compound	space group	case	theory	remark	result
Si	Fd-3m	recoiling Si atom, bonded to 4 Si, 144-atom cell at 0 K, kicked along [0.84 -0.49 -1], 15° from pointing at a bonded neighbour, on a line that passes 0.6 Å from the Si atom 2.3 Å ahead, one trajectory after a recoil of 14.3 eV	DFT (r2SCAN)	not checked against measurements	potential energy over the perfect crystal's (at the trajectory's highest frame) 12.02 eV
cubic MgO	Fm-3m	struck O lattice atom, E_PKA = 20.6 eV, one run, T = 0 K, 184 atoms, CN = 6 (Mg), initial velocity ≈3° off [110] and 44° off the PKA→bonded neighbor vector, impact parameter b = 0.2 Å to O 3.0 Å ahead	r2SCAN molecular dynamics	-	potential energy over the perfect crystal's (at 27.66 fs) 14.64 eV; potential energy over the perfect crystal's (at 43.52 fs) 16.04 eV; potential energy over the perfect crystal's (at 62.27 fs) 15.86 eV; potential energy over the perfect crystal's (at 92.27 fs) 14.76 eV; potential energy over the perfect crystal's (at 139.59 fs) 14.82 eV; potential energy over the perfect crystal's (at 208.84 fs) 13.37 eV
cubic SiC	F-43m	struck C lattice atom, 20.6 eV PKA bonded to 4 Si, 184-atom supercell, 0 K, recoil along [0.17 -1 0.01], 48° from the direction to a bonded neighbor, impact parameter 0.7 Å relative to the C atom 4.3 Å ahead, single trajectory	r2SCAN molecular dynamics	-	potential energy over the perfect crystal's (at 25.39 fs) 15.82 eV; potential energy over the perfect crystal's (at 35.58 fs) 17.88 eV; potential energy over the perfect crystal's (at 54.04 fs) 18.18 eV; potential energy over the perfect crystal's (at 81.94 fs) 16.38 eV; potential energy over the perfect crystal's (at 120.74 fs) 16.80 eV; potential energy over the perfect crystal's (at 180.21 fs) 16.47 eV
Si3N4	-	struck N lattice atom, β-Si3N4 structure, single trajectory of a PKA given 15.7 eV, initially on a threefold axis and coordinated by 3 Si, 182-atom supercell, T = 0 K, recoil direction [-0.17 -0.01 0.19 -1], 70° from the direction to a bonded neighbor, impact parameter 1.2 Å with the N atom 3.8 Å ahead	r2SCAN molecular dynamics	-	potential energy over the perfect crystal's (at 2.29 fs) 1.02 eV; potential energy over the perfect crystal's (at 3.83 fs) 2.35 eV; potential energy over the perfect crystal's (at 5.4 fs) 3.87 eV; potential energy over the perfect crystal's (at 7.89 fs) 6.45 eV; potential energy over the perfect crystal's (at 11.66 fs) 10.10 eV; potential energy over the perfect crystal's (at 18.05 fs) 12.20 eV
Al2O3	-	struck O lattice atom, corundum structure, PKA coordinated by 4 Al, 190-atom supercell at 0 K, recoil direction [0.96 -1 0.04 0.74], 29° from the direction to a bonded neighbor, impact parameter 0.8 Å with the O atom 2.6 Å ahead, single trajectory, PKA energy 46.9 eV	DFT (r2SCAN)	not checked against measurements	potential energy over the perfect crystal's (at the trajectory's highest frame) 34.05 eV
HfO2	-	recoiling O atom, monoclinic baddeleyite structure, axes a < b < c, β = 99°, bonded to 3 Hf, 192-atom cell at 0 K, kicked about 3° off the line of one of its bonds, towards that neighbour, 3° from pointing at a bonded neighbour, 68° from the c axis, on a line that passes 0.1 Å from the Hf atom 2.0 Å ahead, one trajectory after a recoil of 35.7 eV	HSE06 on r2SCAN geometries	not checked against measurements; the pseudopotentials are a few % off in the closest collision	potential energy over the perfect crystal's (at the trajectory's highest frame) 32.94 eV
hexagonal AlN	P6_3mc	struck N lattice atom, WZ, 4 bonds to Al, 192-atom cell, 0 K, knock-on ≈3° off [0001], 69° from head-on with a bonded atom, impact parameter b = 0.2 Å to Al 3.1 Å ahead, E_PKA = 74 eV, single run	r2SCAN molecular dynamics	-	potential energy over the perfect crystal's (at 2.47 fs) 3.34 eV; potential energy over the perfect crystal's (at 3.54 fs) 6.04 eV; potential energy over the perfect crystal's (at 5.37 fs) 15.49 eV; potential energy over the perfect crystal's (at 7.75 fs) 51.86 eV; potential energy over the perfect crystal's (at 11.95 fs) 22.36 eV; potential energy over the perfect crystal's (at 17.16 fs) 25.03 eV
cubic ordered Si0.5Ge0.5	F-43m	struck Si lattice atom, PKA coordinated by 4 Ge, 144-atom supercell, 0 K, recoil direction [-1 -0.72 0.65], 11° from the direction to a bonded neighbor, impact parameter 0.5 Å with the Ge atom 2.4 Å ahead, single trajectory, PKA energy 20.6 eV	r2SCAN molecular dynamics	-	potential energy over the perfect crystal's (at 3.82 fs) 1.93 eV; potential energy over the perfect crystal's (at 4.81 fs) 3.34 eV; potential energy over the perfect crystal's (at 8.17 fs) 11.05 eV; potential energy over the perfect crystal's (at 11.24 fs) 14.81 eV; potential energy over the perfect crystal's (at 16.81 fs) 4.91 eV; potential energy over the perfect crystal's (at 26.01 fs) 5.28 eV
Ge	Fd-3m	recoiling Ge atom, bonded to 4 Ge, 144-atom cell at 0 K, kicked about 3° off [111], 3° from pointing at a bonded neighbour, on a line that passes 0.1 Å from the Ge atom 2.5 Å ahead, one trajectory after a recoil of 11.9 eV	r2SCAN molecular dynamics	-	potential energy over the perfect crystal's (at 7.06 fs) 1.28 eV; potential energy over the perfect crystal's (at 9.18 fs) 2.31 eV; potential energy over the perfect crystal's (at 13.87 fs) 5.40 eV; potential energy over the perfect crystal's (at 20.29 fs) 6.92 eV; potential energy over the perfect crystal's (at 26.59 fs) 4.11 eV; potential energy over the perfect crystal's (at 41.08 fs) 2.82 eV
SiO2	-	struck Si lattice atom, α-quartz type, PKA coordinated by 4 O, 180-atom supercell, 0 K, recoil direction [-0.76 1 -0.24 0.7], 9° from the direction to a bonded neighbor, impact parameter 0.2 Å with the O atom 1.6 Å ahead, PKA energy 29.7 eV, single trajectory	PBEsol on r2SCAN geometries	not checked against measurements	potential energy over the perfect crystal's (at the trajectory's highest frame) 20.00 eV